monoclinic HfPtSe4 (space group #10) was studied in LDA (remark: doubtful: it includes the strain energy of another functional's geometry), where its formation energy equals -0.77 eV per atom.

Within PET-OMat-S+D3(BJ) (machine-learned potential), trigonal ordered In0.5Ga0.5S0.25Se0.75 (space group #156) is found to have a formation energy of -0.52 eV per atom.

rhombohedral RuFe3Sn4 (space group #146) was studied in PBEsol, where its formation energy equals 0.08 eV per atom.

Within PBEsol, monoclinic WMoN3F3 (space group #8) is found to have a formation energy of -1.05 eV per atom.

Within PBE, Hf2ZrSn3N8 (space group P1) (remark: doubtful: it includes the strain energy of another functional's geometry) is found to have a formation energy of -0.64 eV per atom.

Within PBE, MnFe3 (space group Cmmm) (remark: doubtful) is found to have a formation energy of 0.12 eV per atom.

trigonal GaAl2As2P (space group #156) was studied in LDA, where its formation energy equals -0.48 eV per atom.

Al2TaNbO8 (space group P2) was studied in WC (remark: doubtful: it includes the strain energy of another functional's geometry), where its formation energy equals -2.93 eV per atom.

monoclinic Sc3InAl2N6 (space group #5) was studied in rSCAN (remark: doubtful: it includes the strain energy of another functional's geometry), where its formation energy equals -1.45 eV per atom.

trigonal Ti3SSe5 (space group #156) was studied in SevenNet-0 (machine-learned potential) (remark: doubtful: it includes the strain energy of another functional's geometry), where its formation energy equals -1.15 eV per atom.

Within PBE+D3(BJ), monoclinic CdSbTe3 (space group #12) is found to have a formation energy of 0.01 eV per atom.

Within r2SCAN, half-Heusler TaFeSb is found to have a formation energy of -0.20 eV per atom.